First-principles data

Formula; Symmetry; System; Method; Remark; Ionization energy [eV]
Pt2Se3Te; P21/m; sheet, 1 layer; DFT (r2SCAN); -; 5.45
copper sesquioxide (Cu2O3); Fdd2; (010) face, 8.9 Å film; HISS; -; 8.53
BaZnP; -; (010) film, about 12 Å thick (on the ordered crystal's own axes); HSEsol; doubtful: this k-mesh is coarse for a metal; 3.11
Cs2AgRhF6; Fm-3m; (110) face, 6.2 Å film; hybrid DFT (HSE06); -; 6.28
Mg2SSe; I-42d; (110) surface, 8.2 Å film; hybrid DFT (HSE06); -; 6.87
LaZnPS; R-3m; (11-20) face, 6.5 Å film; DFT (r2SCAN); -; 4.26
Zn2SnSiAs4; I-42m; (100) surface, 5.7 Å film; hybrid DFT (HSE06); -; 5.63
cerium fluorosulfide (CeSF); P4/nmm; (001) face, 13.8 Å film; hybrid DFT (HSE06); -; 6.62
scheelite lutetium(III) phosphate; -; (001) face, 13.7 Å film; hybrid DFT (HSE06); -; 8.44
MgCd2Cl6; -; neutral Cl vacancy (next to 3 Cd) in a sheet, 27-atom cell; DFT (PBEsol); doubtful; 5.29
AlB3As4; R3m; (11-20) face, 8.7 Å film; r²SCAN+SOC; -; 5.16
In3P2Sb; Cmc21; (110) surface, 12.7 Å film; DFT (PBEsol); -; 5.02
barium metavanadate (BaV2O6); P21/c; (010) face, 10.6 Å film; optPBE-vdW; -; 6.58
Ge6SiC; R3m; (11-20) face, 3.8 Å film; HISS; doubtful: this k-mesh is coarse for a metal; 5.45
Ge4S2SeTe; R3m; (11-20) surface, 5.9 Å film; hybrid DFT (HSE06); -; 5.33
lithium zirconium oxide (Li2ZrO3); Cmmm; (010) face, 9.5 Å film; HSE12s; -; 7.28